{"compound": "Cu segregated at the Σ7 (321)[-111] symmetric tilt grain boundary in fcc Rh", "system": "Rh-site substitution, d = 2.4 Å from the GB plane, GB area per solute 0.81 nm²", "method": "DFT (r2SCAN)", "remark": "this method missed its lab check", "segregation energy relative to a substitutional site in bulk Rh (negative = favorable segregation) [eV]": -0.11}